Simulation summary

formula & case & method & remark & segregation energy relative to a substitutional site in bulk Ti (negative = favorable segregation) [eV] \\
\hline
Cd at the (11-21)[1-100] symmetric tilt grain boundary of hcp Ti & replacing Ti at the most open boundary site, coverage of one solute atom per 0.74 nm² & r2SCAN & this method missed its lab check & 0.01 \\